{"compound": "delafossite CuRhO₂", "space_group": "R3̄m", "system": "temperature: 300", "method": "Boltzmann equation in PET-MAD, on a structure that the potential relaxed and DFT didn't", "coherence fraction κC/κL at room temperature (MLIP, BTE) [%]": 0.0, "Γ_4ph/Γ_total of heat-carrying modes (300 K, BTE, ML potential) [%]": 25, "κ-weighted median phonon MFP (MLIP, BTE, 300 K) [nm]": 56.5}
{"compound": "iridium sesquiselenide (Ir₂Se₃)", "space_group": "R3̄c", "system": "temperature: 300", "method": "Boltzmann equation in PET-MAD, on a structure that the potential relaxed and DFT didn't", "coherence fraction κC/κL at room temperature (MLIP, BTE) [%]": 0.0, "Γ_4ph/Γ_total of heat-carrying modes (300 K, BTE, ML potential) [%]": 2, "κ-weighted median phonon MFP (MLIP, BTE, 300 K) [nm]": 118.3}
{"compound": "AgYF4", "space_group": "I41/amd", "system": "temperature: 300", "method": "Boltzmann equation in PET-MAD, on a structure that the potential relaxed and DFT didn't", "coherence fraction κC/κL at room temperature (MLIP, BTE) [%]": 21, "Γ_4ph/Γ_total of heat-carrying modes (300 K, BTE, ML potential) [%]": 13, "κ-weighted median phonon MFP (MLIP, BTE, 300 K) [nm]": 12.8}
{"compound": "MgAl₂TiO₆", "space_group": "R3", "system": "temperature: 300", "method": "Boltzmann equation in PET-MAD, on a structure that the potential relaxed and DFT didn't", "coherence fraction κC/κL at room temperature (MLIP, BTE) [%]": 4, "Γ_4ph/Γ_total of heat-carrying modes (300 K, BTE, ML potential) [%]": 3, "κ-weighted median phonon MFP (MLIP, BTE, 300 K) [nm]": 33.9}
{"compound": "yttrium selenide fluoride (YSeF)", "space_group": "P4/nmm", "system": "temperature: 300", "method": "Boltzmann equation in PET-MAD, on a structure that the potential relaxed and DFT didn't", "coherence fraction κC/κL at room temperature (MLIP, BTE) [%]": 7, "Γ_4ph/Γ_total of heat-carrying modes (300 K, BTE, ML potential) [%]": 7, "κ-weighted median phonon MFP (MLIP, BTE, 300 K) [nm]": 7.6}
{"compound": "K₃AgO₂", "space_group": "Ibam", "system": "temperature: 300", "method": "Boltzmann equation in PET-MAD, on a structure that the potential relaxed and DFT didn't", "coherence fraction κC/κL at room temperature (MLIP, BTE) [%]": 20, "Γ_4ph/Γ_total of heat-carrying modes (300 K, BTE, ML potential) [%]": 14, "κ-weighted median phonon MFP (MLIP, BTE, 300 K) [nm]": 3.6}
{"compound": "SmMgCuAs2", "space_group": "P63mc", "system": "temperature: 300", "method": "Boltzmann equation in PET-OMat, on a structure that the potential relaxed and DFT didn't", "coherence fraction κC/κL at room temperature (MLIP, BTE) [%]": 1, "Γ_4ph/Γ_total of heat-carrying modes (300 K, BTE, ML potential) [%]": 6, "κ-weighted median phonon MFP (MLIP, BTE, 300 K) [nm]": 51.4}
{"compound": "indium sesquiselenide (In₂Se₃)", "space_group": "C2", "system": "temperature: 300", "method": "Boltzmann equation in PET-MAD, on a structure that the potential relaxed and DFT didn't", "coherence fraction κC/κL at room temperature (MLIP, BTE) [%]": 3, "Γ_4ph/Γ_total of heat-carrying modes (300 K, BTE, ML potential) [%]": 15, "κ-weighted median phonon MFP (MLIP, BTE, 300 K) [nm]": 59.1}
{"compound": "dirubidium selenide (Rb₂Se)", "space_group": "Pnma", "system": "temperature: 300", "method": "Boltzmann equation in PET-MAD, on a structure that the potential relaxed and DFT didn't", "coherence fraction κC/κL at room temperature (MLIP, BTE) [%]": 29, "Γ_4ph/Γ_total of heat-carrying modes (300 K, BTE, ML potential) [%]": 18, "κ-weighted median phonon MFP (MLIP, BTE, 300 K) [nm]": 3.8}
{"compound": "Cu₄TiSe₄", "space_group": "P4̄3m", "system": "temperature: 300", "method": "Boltzmann equation in PET-MAD, on a structure that the potential relaxed and DFT didn't", "coherence fraction κC/κL at room temperature (MLIP, BTE) [%]": 3, "Γ_4ph/Γ_total of heat-carrying modes (300 K, BTE, ML potential) [%]": 16, "κ-weighted median phonon MFP (MLIP, BTE, 300 K) [nm]": 95.0, "MLIP lattice thermal conductivity in the a direction at room temperature from the phonon BTE [W/m·K]": 3.13, "BTE-calculated LTC along the b axis at room temperature using a machine-learning force field (MLFF) [W/m·K]": 3.13, "c-axis κ_lat at room temperature from Boltzmann transport with a machine-learned force field [W/m·K]": 3.13}
{"compound": "BaAlBO₄", "space_group": "Pccn", "system": "temperature: 300", "method": "Boltzmann equation in PET-MAD, on a structure that the potential relaxed and DFT didn't", "coherence fraction κC/κL at room temperature (MLIP, BTE) [%]": 14, "Γ_4ph/Γ_total of heat-carrying modes (300 K, BTE, ML potential) [%]": 12, "κ-weighted median phonon MFP (MLIP, BTE, 300 K) [nm]": 8.4}
{"compound": "BiScO₄", "space_group": "Cmmm", "system": "temperature: 300", "method": "Boltzmann equation in PET-MAD, on a structure that the potential relaxed and DFT didn't", "coherence fraction κC/κL at room temperature (MLIP, BTE) [%]": 1, "Γ_4ph/Γ_total of heat-carrying modes (300 K, BTE, ML potential) [%]": 5, "κ-weighted median phonon MFP (MLIP, BTE, 300 K) [nm]": 49.8}